r2SCAN+rVV10 gives a cluster of 4 Pd atoms on the clean rutile TiO2(110) surface (most stable flat-lying geometry) (remark: depends on the slab's thickness) a minimum intra-cluster Pd-Pd bond length of 2.48 angstrom, a shortest distance to a surface O atom of 2.18 angstrom, a q_B(cluster) of 0.53 e, a net spin magnetisation of the cluster by Hirshfeld partitioning of 0.0 Bohr magnetons and a cluster–support adhesion energy, E_adh (gas-phase cluster fixed in the adsorbed geometry as reference, positive for binding) of 4.80 eV.